First-principles data

PrTl3 (#221)
functional: r²SCAN, with independent particles
film's extinction coefficient k at 193 nm: 1.88
film's refractive index n at 193 nm: 0.72
thickness for an optical density of 3 at 193 nm: 62 nm

PrMn2Ge2 (#139)
functional: r²SCAN, with independent particles
film's extinction coefficient k at 193 nm: 2.16
film's refractive index n at 193 nm: 1.66

SrLa2O4 (#227)
functional: r²SCAN with the gap of HSE06, with independent particles
film's extinction coefficient k at 193 nm: 0.54
film's refractive index n at 193 nm: 2.48

MgRuSn2 (#136)
functional: r²SCAN with the gap of HSE06, with independent particles
film's extinction coefficient k at 193 nm: 2.52
film's refractive index n at 193 nm: 1.13
thickness for an optical density of 3 at 193 nm: 44 nm

YCuIn2 (I4/mmm)
functional: r²SCAN+rVV10, with independent particles
film's extinction coefficient k at 193 nm: 2.13
film's refractive index n at 193 nm: 0.97
thickness for an optical density of 3 at 193 nm: 53 nm

Gd5Ru2O12 (C2/m)
functional: r²SCAN with the gap of HSE06, with independent particles
film's extinction coefficient k at 193 nm: 0.71
film's refractive index n at 193 nm: 2.50

LaIr3 (#166)
functional: r²SCAN+rVV10, with independent particles
film's extinction coefficient k at 193 nm: 2.13
film's refractive index n at 193 nm: 1.50
thickness for an optical density of 3 at 193 nm: 51 nm

La4Bi3Se (#13)
functional: r²SCAN+rVV10, with independent particles
film's extinction coefficient k at 193 nm: 2.29
film's refractive index n at 193 nm: 1.45

ordered Sr0.5Ca1.5Si (#11)
functional: r²SCAN with the gap of HSE06, with independent particles
film's extinction coefficient k at 193 nm: 1.49
film's refractive index n at 193 nm: 1.14

In2Pb3Bi2 (Pnnm)
functional: r²SCAN+rVV10, with independent particles
film's extinction coefficient k at 193 nm: 1.86
film's refractive index n at 193 nm: 0.53
thickness for an optical density of 3 at 193 nm: 63 nm

Sc4Cu3Zn (P4/mmm)
functional: r²SCAN, with independent particles
film's extinction coefficient k at 193 nm: 2.25
film's refractive index n at 193 nm: 1.61

GdPd2O4 (I41/a)
functional: r²SCAN, with independent particles
film's extinction coefficient k at 193 nm: 1.06
film's refractive index n at 193 nm: 1.92
thickness for an optical density of 3 at 193 nm: 100 nm

tetragonal double perovskite Sr2GaSbO6
functional: r²SCAN+U with the gap of HSE06, with independent particles
film's extinction coefficient k at 193 nm: 0.25
film's refractive index n at 193 nm: 2.13

GeSiTe3 (#162)
functional: r²SCAN, with independent particles
film's extinction coefficient k at 193 nm: 2.32
film's refractive index n at 193 nm: 1.21

Al6Ge5 (#167)
functional: r²SCAN with the gap of HSE06, with independent particles
film's extinction coefficient k at 193 nm: 2.55
film's refractive index n at 193 nm: 0.62

BaSrSmSbO6 (#216)
functional: r²SCAN with the gap of HSE06, with independent particles
film's extinction coefficient k at 193 nm: 0.10
film's refractive index n at 193 nm: 2.58